First-principles data

Ca2CuIrO6 (space group P-1) was studied in r2SCAN, where its formation energy from the elements equals -1.80 eV/atom.